Calculated properties

Task: estimate the r2SCAN+rVV10 result for orthorhombic IrSnO4 [Pmmm] (remark: the magnetic order is undecided).
Answer: net magnetic moment 0.0 μB/atom

Task: estimate the r2SCAN+U+rVV10 result for trigonal MnBiCsCl6 [P312] (remark: the magnetic order is undecided).
Answer: net magnetic moment 0.6 μB/atom

Task: estimate the r2SCAN+U result for orthorhombic VCo2O5 [Pnnm].
Answer: net magnetic moment 0.6 μB/atom

Task: estimate the DFT (r2SCAN) result for cubic MgRb6Si8 [Pa-3].
Answer: net magnetic moment 0.0 μB/atom

Task: estimate the DFT (r2SCAN) result for MoFe3Au3ZnSn [P3m1].
Answer: net magnetic moment 0.0 μB/atom

Q: What does DFT (r2SCAN) give for Lu2Ge2O7 [P41212]?
A: The net magnetic moment is 0.0 μB/atom.

Task: estimate the DFT (r2SCAN) result for trigonal ScAgS2 [P3m1].
Answer: net magnetic moment 0.0 μB/atom

Q: What does DFT (r2SCAN) give for tetragonal Al8Ni7Mg15O15 [P4/mmm]?
A: The net magnetic moment is 0.0 μB/atom.

Task: estimate the DFT (r2SCAN) result for monoclinic ZnCr5N2 [C2/m].
Answer: net magnetic moment 0.0 μB/atom

Q: What does DFT (r2SCAN) give for trigonal ZrInMgN3 [P3m1]?
A: The net magnetic moment is 0.0 μB/atom.

Task: estimate the DFT (r2SCAN) result for tetragonal TiIn2CaO6 [P42/mnm].
Answer: net magnetic moment 0.0 μB/atom

Task: estimate the DFT (r2SCAN) result for Ba2GaGe2 [Cmcm].
Answer: net magnetic moment 0.0 μB/atom

Task: estimate the DFT (r2SCAN) result for tetragonal GeNbO [I4/mmm].
Answer: net magnetic moment 0.0 μB/atom

Q: What does r2SCAN+rVV10 give for monoclinic Bi2GeSe5 [C2/c]?
A: The net magnetic moment is 0.0 μB/atom.

Q: What does DFT (r2SCAN) give for Cu2ZrGeO6 [P2/c]?
A: The net magnetic moment is 0.0 μB/atom.

Q: What does hybrid DFT (HSE06) give for tetragonal Ti2Ba3S6 [I4/mmm]?
A: The net magnetic moment is 0.0 μB/atom.

Q: What does DFT (r2SCAN) give for orthorhombic MgAg2O2 [P21212]?
A: The net magnetic moment is 0.0 μB/atom.

Task: estimate the DFT (r2SCAN) result for CsSr4YAs4 [Pmc21].
Answer: net magnetic moment 0.0 μB/atom

Q: What does r2SCAN+rVV10 give for cubic Sn7Cd2 [P-43m]?
A: The net magnetic moment is 0.0 μB/atom.

Q: What does r2SCAN+rVV10 give for orthorhombic AlPtBiSe4 [Pnma]?
A: The net magnetic moment is 0.0 μB/atom.

Task: estimate the DFT (r2SCAN) result for orthorhombic CdAuCuO [Pmma].
Answer: net magnetic moment 0.0 μB/atom

Task: estimate the DFT (r2SCAN) result for tetragonal SnAuCs2 [I-42m].
Answer: net magnetic moment 0.0 μB/atom

Q: What does r2SCAN+U give for trigonal IrSc2Ni3Ba6O18 [P3m1]?
A: The net magnetic moment is 0.0 μB/atom.

Task: estimate the DFT (r2SCAN) result for K3HSe2O8 [C2/m].
Answer: net magnetic moment 0.0 μB/atom